DFT results

Within r2SCAN+rVV10, glassy Zr–Y–O–N (24.1 at.% Zr, 13.6 at.% Y, 49.9 at.% O and 12.5 at.% N) (remark: a learned potential made the glass) is found to have a k_min(300 K) in the Cahill-Pohl model of 1.0 W/(m·K), a high-temperature amorphous limit of thermal conductivity (Cahill–Pohl) of 1.2 W/(m·K), a longitudinal elastic wave speed of 5.97 km s⁻¹ and a S-wave velocity of 3.10 km s⁻¹.
glassy Ta3Si2 was studied in r2SCAN (remark: a learned potential made the glass), where its Kubo–Greenwood ρdc at 300 K equals 191 micro-ohm cm.